Calculated properties

Compound  System  Theory  Remark  Minimum N-Ti distance between adsorbate N and surface Ti [Å]  Largest Si-N bond length change, adsorbed minus free molecule [Å]  Largest C-N bond length change, adsorbed minus free molecule [Å]  Largest Si-C bond length change, adsorbed minus free molecule [Å]
trimethyl(pyrrolidino)silane adsorbed on TiN(111), with a full layer of O in the places of the next N  undissociated, 1.08 molecules/nm²  r2SCAN+rVV10  an idealized termination; a bond of the surface opens  2.09  0.102  0.059  -0.016